DFT results

- wurtzite AlN (P63mc), Ca on Al's site next to Zn on Al's site, charge -1, spin 1/2, about Cs symmetry: r²SCAN on HSE06 geometries total spin population on the Al atoms 0.00 electrons, total spin population on the Ca atoms 0.04 electrons, total spin population on the N atoms 0.94 electrons, total spin population on the Zn atoms 0.02 electrons
- alpha-Al2O3 (R-3c), interstitial Au, charge 0, spin 1/2, about C1 symmetry: r²SCAN on HSE06 geometries (remark: this charge is never the stable one) total spin population on the Al atoms 0.17 electrons, total spin population on the Au atoms 0.23 electrons, total spin population on the O atoms 0.60 electrons